aqueous conversion of [Ca(C5H7O2)(H2O)5]⁺ (pentagonal bipyramidal, singlet, ligand bound by 2 carbonyl O) to [Ca(C5H7O2)(H2O)4]⁺ (octahedral, singlet, ligand bound by 2 carbonyl O), balanced by liquid water; ligand, in any protonation state: acetylacetonate by PBE0-D3(BJ)/SMD//B3LYP-D4 with no outer waters (remark: not checked against measurements) => standard Gibbs energy change at 25 °C 3.2 kJ/mol
aqueous conversion of [Hg(C2H5NO2)(OH)]⁺ (distorted T-shaped, singlet, ligand bound by 1 amine N and 1 carboxyl O, protonated at carboxyl O) to [Hg(C2H5NO2)(OH)(H2O)]⁺ (T-shaped, singlet, ligand bound by 1 carboxyl O, protonated at amine N), balanced by liquid water; ligand, in any protonation state: glycinate by PBE0-D3(BJ)/SMD//B3LYP-D4 with no outer waters (remark: not checked against measurements) => standard Gibbs energy change at 25 °C 12.4 kJ/mol